Simulation summary

Task: estimate the PBEsol+D3(BJ) result for Cu₄Al₃ in R3m, rhombohedral.
Answer: near-Fermi-level density of states (DOS, window half-width ≈ 0.2 eV) 0.232 states/eV per atom